| Crystal | Symmetry | Case | Method | Result |
|---|---|---|---|---|
| intermetallic Au4InAg | R3, #146 | -1% biaxial strain in the (0001) plane | SevenNet-l3i5 (machine-learned potential) | energy relative to the unstrained cell 0.414 meV/atom; mean in-plane stress, positive in tension -0.296 GPa |
| Si2N2O | Cmc21 | -3.6% biaxial strain in the (010) plane, other dimensions held | DFT (PBE) | energy relative to the unstrained cell 33.91 meV/atom; mean in-plane stress, positive in tension -12.02 GPa |
| CdZn2O3 (cadmium zinc oxide) | P3m1, #156 | +1% biaxial strain in the (0001) plane | MACE-MPA-0 (machine-learned potential) | energy relative to the unstrained cell 1.339 meV/atom; mean in-plane stress, positive in tension 1.540 GPa |
| Cd4ZnHgTe6 (cadmium zinc mercury telluride) | Pm, #6 | +2.25% uniaxial strain along [010], other dimensions held | Stillinger-Weber (force field) | energy relative to the unstrained cell 3.736 meV/atom; uniaxial stress, positive in tension 1.604 GPa |
| Cu2CdSnO4 | C2/m | +2% biaxial strain in the (001) plane, other dimensions held | DFT (PBEsol) | energy relative to the unstrained cell 10.50 meV/atom; mean in-plane stress, positive in tension 6.077 GPa |
| Ge2SbScTe5 | P3m1, #156 | +3.6% biaxial strain in the (0001) plane | rVV10 | energy relative to the unstrained cell 17.21 meV/atom; mean in-plane stress, positive in tension 2.528 GPa |
| ordered Si0.5Ge0.5 | Pmna, #53 | +1.5% shear strain between [100] and [010] | Tersoff (force field) | energy relative to the unstrained cell 0.603 meV/atom; shear stress 0.601 GPa |
| intermetallic Y3Ru | Pnma, #62 | -1% biaxial strain in the (001) plane | DFT (PBEsol) | energy relative to the unstrained cell 1.867 meV/atom; mean in-plane stress, positive in tension -1.109 GPa |
| Zn5S2Se2Te | I-4m2, #119 | +1% uniaxial strain along [001] | DFT-LDA | energy relative to the unstrained cell 0.359 meV/atom; uniaxial stress, positive in tension 0.543 GPa |
| MgSnN2 (magnesium tin nitride) | P3m1, #156 | -0.8% biaxial strain in the (11-20) plane | WC | energy relative to the unstrained cell 1.153 meV/atom; mean in-plane stress, positive in tension -1.612 GPa |
| Cu6SbAsSe8 | Amm2, #38 | -0.75% biaxial strain in the (001) plane | PET-OMat-S (machine-learned potential) | energy relative to the unstrained cell 0.526 meV/atom; mean in-plane stress, positive in tension -0.480 GPa |
| Ba6SiGeO10 | I-42m | -1% biaxial strain in the (110) plane | rigid-ion Morse (force field) | energy relative to the unstrained cell 1.376 meV/atom; mean in-plane stress, positive in tension -1.297 GPa |
| BaSnO2 | P4mm | -2.25% biaxial strain in the (001) plane | DFT (PBE) | energy relative to the unstrained cell 3.600 meV/atom; mean in-plane stress, positive in tension -1.293 GPa |
| Ge7Si5 | P3m1, #156 | +1.5% biaxial strain in the (10-10) plane | Tersoff (force field) | energy relative to the unstrained cell 5.392 meV/atom; mean in-plane stress, positive in tension 2.622 GPa |
| LaBN2 | P-1, #2 | +1.5% biaxial strain in the (010) plane | DFT (PBEsol) | energy relative to the unstrained cell 4.049 meV/atom; mean in-plane stress, positive in tension 3.542 GPa |
| intermetallic La5AgPb3 | P6_3/mcm, #193 | +2.4% biaxial strain in the (10-10) plane, other dimensions held | MACE-MPA-0 (machine-learned potential) | energy relative to the unstrained cell 8.698 meV/atom; mean in-plane stress, positive in tension 1.653 GPa |